## Mn at the Σ5 (210)[001] symmetric tilt grain boundary in fcc Cu, one solute atom per 0.86 nm²
r²SCAN results
remark: this method missed its lab check
min E_seg vs. substitutional solute in bulk Cu (E_seg < 0: segregation favored): -0.30 eV